At the r²SCAN level, La2MoTe3O12 (Pnma) shows a wavenumber of the most intense infrared band of 681 cm-1, an integrated IR intensity (strongest peak) of 2436 km/mol, a sum of infrared (IR) band intensities of 13191 km/mol and a frequency of the highest polar LO mode of 921 cm-1.
At the r2SCAN+rVV10 and r2SCAN level, CdCN3H6Br3 (C2/c) shows a wavenumber of the most intense infrared band of 3630 cm-1, an integrated IR intensity (strongest peak) of 1127 km/mol, a sum of infrared (IR) band intensities of 6971 km/mol and a frequency of the highest polar LO mode of 3650 cm-1.
At the r2SCAN+U+rVV10 and HSE06 level, CrI2 (C2/m) shows a wavenumber of the most intense infrared band of 209 cm-1, an integrated IR intensity (strongest peak) of 120 km/mol, a sum of infrared (IR) band intensities of 217 km/mol and a frequency of the highest polar LO mode of 243 cm-1.
At the r²SCAN level, CaIn2O4 (Cmcm) shows a wavenumber of the most intense infrared band of 294 cm-1, an integrated IR intensity (strongest peak) of 1293 km/mol, a sum of infrared (IR) band intensities of 4812 km/mol and a frequency of the highest polar LO mode of 642 cm-1.